β-Ga2O3 [C2/m], Hf on Ga's site, octahedral Ga site, charge +1, no free-carrier scattering, 1e20 defects/cm³, averaged over directions; PBEsol (partly with r2SCAN force constants) + T-matrix and Boltzmann transport (remark: the same calculation in r2SCAN missed its lab check on dopants that give free carriers; the defect's scattering is probably a little low); lattice thermal conductivity at 300 K (free paths limited by boundaries to 20 nm): 5.08 W/(m K); lattice thermal conductivity at 300 K (free paths limited by boundaries to 100 nm): 7.61 W/(m K); lattice thermal conductivity at 300 K (free paths limited by boundaries to 1000 nm): 11.0 W/(m K)
periclase (magnesium oxide), C substitutional on O, neutral, 2 unpaired electrons, 1e20 defects/cm³; r2SCAN + T-matrix and Boltzmann transport (remark: this method missed its lab check; leaves out scattering by the defect's spin or reorientation; the change in the bonds probably reaches beyond the atoms calculated); lattice thermal conductivity at 300 K (with only the defect's mass change): 53.5 W/(m K); lattice thermal conductivity at 300 K (with only the defect's force-constant change): 44.9 W/(m K)
alpha-Al2O3 [R-3c], Si on Al's site, charge -1, no free-carrier scattering, 1e20 defects/cm³, averaged over directions; r2SCAN + T-matrix and Boltzmann transport (remark: this method missed its lab check on dopants that give free carriers; the defect's scattering is probably a little low); lattice thermal conductivity at 300 K (free paths limited by boundaries to 20 nm): 10.4 W/(m K); lattice thermal conductivity at 300 K (free paths limited by boundaries to 100 nm): 16.1 W/(m K); lattice thermal conductivity at 300 K (free paths limited by boundaries to 1000 nm): 23.4 W/(m K)
diamond (carbon), substitutional F atom, charge +1, no free-carrier scattering, 1e20 defects/cm³; r2SCAN + T-matrix and Boltzmann transport (remark: this method missed its lab check on dopants that give free carriers); lattice thermal conductivity at 300 K (with only the defect's mass change): 1620 W/(m K); lattice thermal conductivity at 300 K (with only the defect's force-constant change): 661 W/(m K)
β-silicon carbide, Sc substitutional on C, charge +1, Sc relaxed off the site, like an interstitial beside a vacancy, no free-carrier scattering; r2SCAN + T-matrix and Boltzmann transport (remark: this method missed its lab check on dopants that give free carriers; the defect's scattering is probably a little low; may not be converged in the phonon mesh; rough, as it's largely extrapolated to long waves); lattice thermal conductivity at 300 K (1e21 defects/cm³): 79.7 W/(m K)
zinc-blende boron nitride, Zn substitutional on B, charge -1, no free-carrier scattering; r2SCAN + T-matrix and Boltzmann transport (remark: this method missed its lab check on dopants that give free carriers; the defect's scattering is probably a little low); lattice thermal conductivity at 300 K (1e17 defects/cm³): 811 W/(m K); lattice thermal conductivity at 300 K (1e18 defects/cm³): 784 W/(m K); lattice thermal conductivity at 300 K (1e19 defects/cm³): 655 W/(m K); lattice thermal conductivity at 300 K (1e20 defects/cm³): 346 W/(m K); lattice thermal conductivity at 300 K (1e21 defects/cm³): 108 W/(m K)
cubic gallium arsenide, Mo substitutional on Ga, charge +1, 2 unpaired electrons, no free-carrier scattering, 1e20 defects/cm³; HSE06 (partly with r2SCAN force constants) + T-matrix and Boltzmann transport (remark: the same calculation in r2SCAN missed its lab check on dopants that give free carriers; leaves out scattering by the defect's spin or reorientation; from a small supercell, whose images affect the defect strongly); lattice thermal conductivity at 300 K (with only the defect's mass change): 43.1 W/(m K)
zinc-blende GaP [F-43m], S on P's site, charge +1, no free-carrier scattering, 1e20 defects/cm³; HSE06 (partly with r2SCAN force constants) + T-matrix and Boltzmann transport (remark: the same calculation in r2SCAN missed its lab check on dopants that give free carriers); lattice thermal conductivity at 300 K (with only the defect's mass change): 114 W/(m K)
c-indium oxide, P substitutional on O, charge +5, P relaxed off the site, like an interstitial beside a vacancy, no free-carrier scattering, 1e20 defects/cm³; HSE06 (partly with r2SCAN force constants) + T-matrix and Boltzmann transport (remark: the same calculation in r2SCAN missed its lab check on dopants that give free carriers; the defect's scattering is probably a little low; may not be converged in the phonon mesh; rough, as an atom is too loosely held to be harmonic); lattice thermal conductivity at 300 K (free paths limited by boundaries to 20 nm): 2.66 W/(m K); lattice thermal conductivity at 300 K (free paths limited by boundaries to 100 nm): 3.33 W/(m K); lattice thermal conductivity at 300 K (free paths limited by boundaries to 1000 nm): 4.33 W/(m K)
w-aluminum nitride, Cd substitutional on Al, charge -1, no free-carrier scattering, 1e20 defects/cm³, averaged over directions; PBEsol (partly with r2SCAN force constants) + T-matrix and Boltzmann transport (remark: the same calculation in r2SCAN missed its lab check on dopants that give free carriers; the defect's scattering is probably a little low; from a small supercell, whose images affect the defect strongly); lattice thermal conductivity at 300 K (with only the defect's force-constant change): 192 W/(m K)
aluminum antimonide [F4̄3m], B substitutional on Sb, charge -2, no free-carrier scattering, 1e20 defects/cm³; HSE06 (partly with r2SCAN force constants) + T-matrix and Boltzmann transport (remark: the same calculation in r2SCAN missed its lab check on dopants that give free carriers; the defect's scattering is probably a little low); lattice thermal conductivity at 300 K (free paths limited by boundaries to 20 nm): 4.23 W/(m K); lattice thermal conductivity at 300 K (free paths limited by boundaries to 100 nm): 8.60 W/(m K); lattice thermal conductivity at 300 K (free paths limited by boundaries to 1000 nm): 16.9 W/(m K)
silicon-I, substitutional Mn atom, neutral, 3 unpaired electrons, 1e20 defects/cm³; r2SCAN + T-matrix and Boltzmann transport (remark: this method missed its lab check; leaves out scattering by the defect's spin or reorientation; rough, as its electronic state depends on the k-points; sensitive to a small gap between the defect's levels); lattice thermal conductivity at 300 K (with only the defect's mass change): 126 W/(m K); lattice thermal conductivity at 300 K (with only the defect's force-constant change): 41.7 W/(m K)
zinc-blende AlAs [F-43m], Zr on Al's site, charge +1, no free-carrier scattering; HSE06 (partly with r2SCAN force constants) + T-matrix and Boltzmann transport (remark: the same calculation in r2SCAN missed its lab check on dopants that give free carriers; the defect's scattering is probably a little low); lattice thermal conductivity at 300 K (1e17 defects/cm³): 99.5 W/(m K); lattice thermal conductivity at 300 K (1e18 defects/cm³): 94.7 W/(m K); lattice thermal conductivity at 300 K (1e19 defects/cm³): 71.4 W/(m K); lattice thermal conductivity at 300 K (1e20 defects/cm³): 32.5 W/(m K); lattice thermal conductivity at 300 K (1e21 defects/cm³): 11.2 W/(m K)
indium gallium zinc oxide [R3m], Sc substitutional on Ga, ordered model, neutral, averaged over directions; HSE06 (partly with r2SCAN force constants) + T-matrix and Boltzmann transport (remark: the same calculation in r2SCAN missed its lab check; the real, disordered material conducts heat much less well); lattice thermal conductivity at 300 K (1e17 defects/cm³): 25.4 W/(m K); lattice thermal conductivity at 300 K (1e18 defects/cm³): 25.4 W/(m K); lattice thermal conductivity at 300 K (1e19 defects/cm³): 25.3 W/(m K); lattice thermal conductivity at 300 K (1e20 defects/cm³): 24.9 W/(m K); lattice thermal conductivity at 300 K (1e21 defects/cm³): 21.6 W/(m K)
zinc-blende InP [F-43m], S on P's site, charge +1, no free-carrier scattering, 1e20 defects/cm³; PBEsol (partly with r2SCAN force constants) + T-matrix and Boltzmann transport (remark: the same calculation in r2SCAN missed its lab check on dopants that give free carriers; the defect's scattering is probably a little low); lattice thermal conductivity at 300 K (with only the defect's force-constant change): 38.1 W/(m K)
β-Si3N4 [P63/m], As on Si's site, charge +1, no free-carrier scattering, 1e20 defects/cm³, averaged over directions; r2SCAN + T-matrix and Boltzmann transport (remark: this method missed its lab check on dopants that give free carriers; the defect's scattering is probably a little low; this method makes the pure crystal's conductivity far too high); lattice thermal conductivity at 300 K (with only the defect's force-constant change): 190 W/(m K)